{"formula": "bare ruthenium(0001)", "case": "reaction RuO4 → RuO3* + O* at a full inhibitor layer of bis(dimethylamino)dimethylsilane (bound by SiMe2(NMe2)2 → SiC6H17N2* + ½ H2; 1.9 per nm²), less one molecule per cell,, 1.57 nm² surface unit cell, gas-phase pressure of 10 Pa", "xc": "transition-state theory on rev-vdW-DF2//r²SCAN+rVV10", "remark": "not checked against measurements; an unconfirmed saddle; its electronic state is in doubt; with estimated vibrations", "log10 of the site-normalised net rate (s⁻¹) at 150 °C, parallel reactions not considered": 4.3, "log10 of the site-normalised net rate (s⁻¹) at 250 °C, parallel reactions not considered": 4.3, "log10 of the site-normalised net rate (s⁻¹) at 350 °C, parallel reactions not considered": 4.2}
{"formula": "clean TiN(100)", "case": "reaction Ru(EtCp)2 → C14H17Ru* + H* (by C-H scission, on the surface's metal atoms; Ru(EtCp)2 = bis(ethylcyclopentadienyl)ruthenium) at a full inhibitor layer of benzotriazole (bound by benzotriazole → C6H4N3* + ½ H2; 5.0 per nm²), less one molecule per cell,, 1.78 nm² surface unit cell, gas-phase pressure of 10 Pa", "xc": "transition-state theory on optB88-vdW//r²SCAN+rVV10", "remark": "not checked against measurements; from a constrained structure, not a true saddle; the final products' energy is unknown; with estimated vibrations", "log10 of the site-normalised net rate (s⁻¹) at 150 °C, parallel reactions not considered": -33.6, "log10 of the site-normalised net rate (s⁻¹) at 250 °C, parallel reactions not considered": -27.4, "log10 of the site-normalised net rate (s⁻¹) at 350 °C, parallel reactions not considered": -23.1}
{"formula": "methylated amorphous SiO2 (a model of SiOCH), with 2.8 Si-CH3 and 1.4 OH per nm²", "case": "reaction Ru(tmm)(CO)3 → Ru(tmm)(CO)2* + CO (Ru(tmm)(CO)3 = tricarbonyl(trimethylenemethane)ruthenium) at a full inhibitor layer of pivalic acid (bound by tBuCOOH + OH* → C5H9O2* + H2O; 0.7 per nm²), 1.45 nm² cell, gas at 10 Pa", "xc": "transition-state theory on HSE06-D3(BJ)//r²SCAN+rVV10", "remark": "not checked against measurements; a spectator ligand has slipped on or left its metal; from a constrained structure, not a true saddle; one patch of a glass that a learned potential made; the constraint may raise the top; the slab may have a lower form; the true top may be higher; with estimated vibrations", "log10 of the site-normalised net rate (s⁻¹) at 150 °C, parallel reactions not considered": -22.4, "log10 of the site-normalised net rate (s⁻¹) at 250 °C, parallel reactions not considered": -18.2, "log10 of the site-normalised net rate (s⁻¹) at 350 °C, parallel reactions not considered": -15.4}
{"formula": "OH-terminated amorphous HfO2 (6.7 OH nm⁻²)", "case": "reaction Mo(C6H6)2 → Mo(C6H6)* + C6H6, 1.19 nm² surface unit cell, gas-phase pressure of 10 Pa", "xc": "transition-state theory on optB88-vdW//r²SCAN+rVV10", "remark": "r2SCAN+rVV10 missed its lab check on sticking probabilities; a lower path may exist; a structure isn't fully relaxed; one patch of a glass that a learned potential made; the saddle covers only part of the step; the saddle may be that of another motion", "log10 of the site-normalised net rate (s⁻¹) at 150 °C, parallel reactions not considered": -6.4, "log10 of the site-normalised net rate (s⁻¹) at 250 °C, parallel reactions not considered": -4.2, "log10 of the site-normalised net rate (s⁻¹) at 350 °C, parallel reactions not considered": -3.4, "log10 of the site-normalised net rate (s⁻¹) at 450 °C, parallel reactions not considered": -2.9}
{"formula": "amorphous Si3N4 with surface densities of 4.3 NH2 and 4.3 NH per nm²", "case": "reaction N-H* + HfCl4 → N-HfCl3* + HCl at a full inhibitor layer of butyltrihydroxysilane (bound by Si(nBu)(OH)3 + NH2* → SiC4H11O3* + NH3; 3.4 per nm²), less one molecule per cell,, 1.16 nm² surface unit cell, gas-phase pressure of 10 Pa", "xc": "transition-state theory on optB88-vdW//r²SCAN+rVV10", "remark": "not checked against measurements; an unconfirmed saddle; its edge-sharing tetrahedra may be unusually reactive; one patch of a glass that a learned potential made; the reference layer relaxed to a lower form; the separated products may be too high; the slab has a lower form; with estimated vibrations", "log10 of the site-normalised net rate (s⁻¹) at 150 °C, parallel reactions not considered": -10.7, "log10 of the site-normalised net rate (s⁻¹) at 250 °C, parallel reactions not considered": -5.5, "log10 of the site-normalised net rate (s⁻¹) at 350 °C, parallel reactions not considered": -2.7}
{"formula": "bare W(110)", "case": "reaction Mo(PhEt)2 → C16H19Mo* + H* (by C-H scission; Mo(PhEt)2 = bis(ethylbenzene)molybdenum) at a full inhibitor layer of 3-hexyne (bound by hexyne → C6H9* + ½ H2; 3.4 per nm²), less one molecule per cell,, 1.48 nm² cell, gas at 10 Pa", "xc": "transition-state theory on r²SCAN+rVV10", "remark": "not checked against measurements; a structure isn't fully relaxed; assumes that the H is carried off; with estimated vibrations", "log10 of the site-normalised net rate (s⁻¹) at 150 °C, parallel reactions not considered": 3.2, "log10 of the site-normalised net rate (s⁻¹) at 250 °C, parallel reactions not considered": 2.1, "log10 of the site-normalised net rate (s⁻¹) at 350 °C, parallel reactions not considered": 1.3}
{"formula": "OH-terminated amorphous Al2O3 (7.2 OH nm⁻²)", "case": "reaction O-H* + Ru(tmm)(CO)3 → O-Ru(CO)3(tmm·H)* (Ru(tmm)(CO)3 = tricarbonyl(trimethylenemethane)ruthenium) at a full inhibitor layer of aniline (bound by aniline + OH* → C6H6N* + H2O; 4.5 per nm²), 1.11 nm² surface unit cell, gas-phase pressure of 10 Pa", "xc": "transition-state theory on HSE06-D3(BJ)//r²SCAN+rVV10", "remark": "not checked against measurements; from a constrained structure, not a true saddle; one patch of a glass that a learned potential made; the final products' energy is unknown; the slab has a lower form; with estimated vibrations", "log10 of the site-normalised net rate (s⁻¹) at 150 °C, parallel reactions not considered": -99.6, "log10 of the site-normalised net rate (s⁻¹) at 250 °C, parallel reactions not considered": -80.9, "log10 of the site-normalised net rate (s⁻¹) at 350 °C, parallel reactions not considered": -68.2}
{"formula": "H/Si(100)-(2×1) at one H per dimer atom", "case": "reaction Si-H* + hexyne → Si-(hexyne·H)* (hexyne = 3-hexyne), 1.18 nm² surface unit cell, gas-phase pressure of 10 Pa", "xc": "transition-state theory on rev-vdW-DF2//r²SCAN+rVV10", "remark": "this method missed its lab check on sticking probabilities; a higher saddle may lie on the way; an unconfirmed saddle", "log10 of the site-normalised net rate (s⁻¹) at 150 °C, parallel reactions not considered": -9.4, "log10 of the site-normalised net rate (s⁻¹) at 250 °C, parallel reactions not considered": -7.8, "log10 of the site-normalised net rate (s⁻¹) at 350 °C, parallel reactions not considered": -6.6, "log10 of the site-normalised net rate (s⁻¹) at 450 °C, parallel reactions not considered": -5.8}
{"formula": "clean C54-TiSi2(001)", "case": "reaction Ru(dmpd)2 → C14H21Ru* + H* (by C-H scission; Ru(dmpd)2 = bis(2,4-dimethylpentadienyl)ruthenium), 1.57 nm² surface unit cell, gas-phase pressure of 10 Pa", "xc": "transition-state theory on rev-vdW-DF2//r²SCAN+rVV10", "remark": "this method missed its lab check on sticking probabilities; a higher saddle may lie on the way; assumes that the H is carried off; crowded by its periodic images; includes a rearrangement of the surface; other bonds change too; the adsorbed molecule has a nearly broken bond; the slab has a lower form", "log10 of the site-normalised net rate (s⁻¹) at 150 °C, parallel reactions not considered": -0.1, "log10 of the site-normalised net rate (s⁻¹) at 250 °C, parallel reactions not considered": 2.1, "log10 of the site-normalised net rate (s⁻¹) at 350 °C, parallel reactions not considered": 3.5, "log10 of the site-normalised net rate (s⁻¹) at 450 °C, parallel reactions not considered": 4.0}
{"formula": "hydroxylated m-ZrO2(-111) with 4.5 × 10¹⁴ bridging OH/cm²", "case": "reaction Ru(tmm)(CO)3 → Ru(tmm)(CO)2* + CO (Ru(tmm)(CO)3 = tricarbonyl(trimethylenemethane)ruthenium) at a full inhibitor layer of trimethoxy(propyl)silane (bound by Si(nPr)(OMe)3 + H* → SiC5H13O2* + CH4O; 2.3 per nm²), less one molecule per cell,, 1.33 nm² surface unit cell, gas-phase pressure of 10 Pa", "xc": "transition-state theory on rev-vdW-DF2//r²SCAN+rVV10", "remark": "not checked against measurements; with estimated vibrations", "log10 of the site-normalised net rate (s⁻¹) at 150 °C, parallel reactions not considered": -12.9, "log10 of the site-normalised net rate (s⁻¹) at 250 °C, parallel reactions not considered": -10.5, "log10 of the site-normalised net rate (s⁻¹) at 350 °C, parallel reactions not considered": -8.9}
{"formula": "bare molybdenum(110)", "case": "reaction MoO2Cl2 → MoO2Cl* + Cl* at a full inhibitor layer of benzaldehyde (bound by benzaldehyde → C7H5O* + ½ H2; 2.0 per nm²), less one molecule per cell,, 1.54 nm² surface unit cell, gas-phase pressure of 10 Pa", "xc": "transition-state theory on rev-vdW-DF2//r²SCAN+rVV10", "remark": "not checked against measurements; an upper limit; with estimated vibrations", "log10 of the site-normalised net rate (s⁻¹) at 250 °C, parallel reactions not considered": 4.2, "log10 of the site-normalised net rate (s⁻¹) at 400 °C, parallel reactions not considered": 4.2, "log10 of the site-normalised net rate (s⁻¹) at 550 °C, parallel reactions not considered": 4.1}